With r²SCAN+rVV10, we obtain for BiHfSe [No. 12] a DOS at EF with SOC of 0.32 per eV per atom.

Calculations on HfP4Sc2Y [No. 10] with r²SCAN yield a reflectance at 450 nm of 40 %, a reflectance at 550 nm of 39 %, a reflectance at 633 nm of 35 % and a reflectance at 650 nm of 35 %.